- elementary step CCHO* + O* → CCO* + OH* on Ru(101̄1): r2SCAN+rVV10//rev-vdW-DF2 (remark: the same calculation in rev-vdW-DF2 missed its lab check) barrier height from the separately adsorbed reactants 1.82 eV
- MoCl₅_ads + SiH₃_ads → MoCl₄_ads + SiH₃Cl_ads over Mo(110): r2SCAN+rVV10//rev-vdW-DF2 (remark: the same calculation in rev-vdW-DF2 missed its lab check; only an estimate, as no saddle converged; further bonds break past the saddle) barrier height from the separately adsorbed reactants 0.72 eV